{"formula": "RbYF4", "sg": "P4/mmm", "xc": "r2SCAN", "softest optical mode frequency at q = 0 (negative if unstable) [cm⁻¹]": 95.92, "average lattice thermal conductivity at room temperature [W/m·K]": 4.464, "lattice thermal conductivity perpendicular to the c axis at room temperature [W/m·K]": 5.207, "c-axis κ_lat at room temperature [W/m·K]": 2.978, "κl,avg (300 K, no isotope scattering) [W/m·K]": 4.471}
{"formula": "Sn3GeS2Se6", "sg": "P3m1", "case": "-1.6% biaxial strain in the (0001) plane", "xc": "rVV10", "softest optical mode frequency at q = 0 (negative if unstable) [cm⁻¹]": 16.02}